{"compound": "amorphous HfO2 with 6.7 OH per nm², then modified (added HCl: 6.7 per nm²)", "system": "recoil ejection of H3O from the surface, kick to the intact H3O along the outward normal, no covalent anchoring, O sitting 0.41 Å lower than the highest atom, cell area 1.19 nm², 0 K", "method": "r²SCAN molecular dynamics", "remark": "not checked against measurements; may be off, as the trajectory didn't conserve energy well; a learned potential made the glass", "outward kinetic energy left to the H2O once it has escaped (estimated after a recoil of 3.361 eV) [eV]": 0.01}